gaseous methoxo(methyl)bis(methylcyclopentadienyl)hafnium (Hf(MeCp)2Me(OMe)), C atom (bonded to H, 2 C and Hf; C-C 1.41 to 1.42 Å, C-Hf 2.53 Å; one of 4 alike), isolated molecule
functional: r2SCAN+rVV10
C–H bond length: 1.08 Å

phosphosilicate glass with one P to eight Si (modelled as Si32P4O74), reaction P=O + NH3 → P(NH2)-OH of one molecule with one P=O bond, at one 1.46 Å bond picked as typical, with the attacked P bonded to O at 1.46, O at 1.55, O at 1.57 and O at 1.58 Å, and the double bond's O to 1 P
functional: PBE0-D3(BJ) on r2SCAN+rVV10 geometries
remark: barely checked against measurements; the glass is a bond-switching model; probably about 0.2 eV too low, to judge by coupled cluster on molecules
reaction barrier measured from the free molecule and the empty glass: 1.59 eV

amorphous Al2O3 with 7.2 OH/nm², reaction Mo(MeCp)(CO)2(NO) → Mo(MeCp)(CO)(NO)* + CO (Mo(MeCp)(CO)2(NO) = dicarbonyl(methylcyclopentadienyl)(nitrosyl)molybdenum) at a full inhibitor layer of acetylacetone (enol) (bound by Hacac + OH* → C5H7O2* + H2O; 3.6 per nm²), less one molecule per cell,, 1.11 nm² cell, gas at 10 Pa
functional: transition-state theory on rev-vdW-DF2//r2SCAN+rVV10
remark: not checked against measurements; one patch of a glass that a learned potential made; the slab has a lower form; with estimated vibrations
log10(net TOF / s⁻¹) at 150 °C, without competing reactions: -23.6
log10(net TOF / s⁻¹) at 250 °C, without competing reactions: -19.6
log10(net TOF / s⁻¹) at 350 °C, without competing reactions: -16.9

gaseous InCl(NMe2), name: chloro(dimethylamido)indium
functional: binary-encounter-Bethe (BEB) theory on Hartree-Fock orbitals with an ωB97M-V threshold
remark: not checked against measurements
total cross section for ionization by electron impact at 70 eV: 15.0 Å²
total cross section for ionization by electron impact at 100 eV: 14.5 Å²
total cross section for ionization by electron impact at 200 eV: 11.6 Å²
total cross section for ionization by electron impact at 500 eV: 6.93 Å²
total cross section for ionization by electron impact at 1000 eV: 4.24 Å²

single Ru adatom on Mo(110) with Zn in a quarter of its top layer
functional: r2SCAN+rVV10
remark: the added element's arrangement is assumed
nearest-neighbor Mo distance at the lowest-energy site: 2.37 Å
adsorption height at the most stable site, measured from the clean surface's topmost atom: 1.53 Å
Bader charge q in the most favorable site: -0.61 e
magnitude of the Hirshfeld atomic spin population N↑ − N↓ of the adatom at the minimum-energy site: 0.00 Bohr magnetons

the aqueous equilibrium [Ga(H2O)6]³⁺ + H2PO4⁻ ⇌ [Ga(H2PO4)(H2O)5]²⁺ + H2O, ligand, in any protonation state: phosphate
functional: DLPNO-CCSD(T)/CBS//B3LYP-D4 plus ωB97M-V/SMD solvation with no outer waters
remark: the same calculation in ωB97M-V/SMD missed its lab check; the method's mean absolute error on like measurements is 9.5 log units
log K for binding at 25 °C: 11.9

bare W(110) surface, reaction Mo(MeCp)(CO)2(NO) → O* + C8H7MoNO2* (Mo(MeCp)(CO)2(NO) = dicarbonyl(methylcyclopentadienyl)(nitrosyl)molybdenum), 1.13 nm² cell, gas at 10 Pa
functional: transition-state theory on rev-vdW-DF2//r2SCAN+rVV10
remark: this method missed its lab check on sticking probabilities; an upper limit; no saddle was found
lg of the reactive collision probability at the surface at 250 °C: 0.0

Sn-alloyed CaTiO3 perovskite with 1 Sn on the Ti sublattice per 8 formula units, stress-free, space group P1, pseudocubic axes a ≤ b ≤ c
functional: r2SCAN+rVV10
remark: not checked against measurements; functionals disagree on how polar it is; the cell is polar, so this may be a frozen ferroelectric's response; includes local shifts around the defects
ionic polarization P_ion (nominal charges): 5.5 μC/cm²

one lithium atom on free-standing monolayer 1H-WSe2 with a vacancy of one tungsten and three of its selenium neighbours (cut from the upper face), where it lands from above
functional: r2SCAN+rVV10
remark: this method missed its lab check
vertical displacement from the sheet midplane, upward positive: 0.67 Å

ferroelectric lithium metaniobate, Ru interstitial
functional: DD-RSH-CAM
remark: the guest may have taken a host atom's site
distance between Ru and its nearest neighbor O in the +4 charge state: 1.91 Å
distance between Ru and its nearest neighbor O in the +3 charge state: 1.99 Å
distance between Ru and its nearest neighbor O in the +2 charge state: 2.06 Å
distance between Ru and its nearest neighbor O in the +1 charge state: 2.06 Å

one calcium atom on free-standing monolayer 1H-MoS2 with a vacancy of one molybdenum and three of its sulfur neighbours (cut from the upper face)
functional: HSE06+rVV10 on r2SCAN+rVV10 geometries
remark: not checked against measurements; leaving the opening costs more
ΔE‡ for downward passage through the sheet, relative to the landing site on the upper face: 1.11 eV
activation energy for passing through the sheet from below, starting from the landing site: 1.11 eV

gaseous acac, name: the neutral radical of the acetylacetonato ligand
functional: B2GP-PLYP-D3(BJ)//ωB97X-D3(BJ)
EA_ad: 2.81 eV

hydrogen interstitial (H_i) in a-In-Ga-Zn-O with In:Ga:Zn = 2:2:1, mean over sites
functional: DD-PBE0
remark: a learned potential made the glass; not checked against measurements; in r2SCAN it would probably ionise first at some sites
ΔE‡ of the lowest-barrier H hop among metals, defect charge -1: 0.67 eV

near-interfacial V_O defect with one N atom added, a-Al2O3 on a-InGaZn4O7, 1.9 Å into the amorphous Al2O3 from interface 1
functional: r²SCAN
remark: one site in one model; a lower structure may be missing; includes a wider rearrangement of the stack; not checked against measurements
dissociation energy for release of a free N atom, E_F = E_VBM of a-InGaZn4O7: 3.00 eV
detachment energy of nitrogen as a free atom when the Fermi level lies at midgap of amorphous InGaZn4O7: 1.68 eV

gaseous TeMe(NHMe)
functional: PBE0-D3(BJ)
dipole moment: 1.83 D
HOMO eigenvalue: -5.86 eV
calculated energy difference between the LUMO and the HOMO: 5.18 eV
E_ZPE: 237.7 kJ mol⁻¹
S° at T = 298 K: 350 J/(mol K)
harmonic vibrational frequency of the most intense IR band: 507 cm⁻¹

3C-SiC crystal (F-43m) with 1.5×10²¹ aluminum atoms per cubic centimeter incorporated on 3.12% of its silicon sites, periodic array of neutral dopants, at the undoped r2SCAN lattice, no spin-orbit coupling
functional: LAK on r2SCAN geometries
remark: not checked against measurements
ΔE_VBM (doped minus undoped, host cores aligned): 0.096 eV
spectral weight retained by the valence band edge: 94 %
fraction of the valence band edge state on aluminum: 2.2 %
conduction-band shift ΔE_c relative to the undoped crystal, aligned at the host cores: 0.075 eV
retained spectral weight at the conduction band minimum (CBM): 99 %
percentage contribution of aluminum to the conduction band minimum (CBM): 1.6 %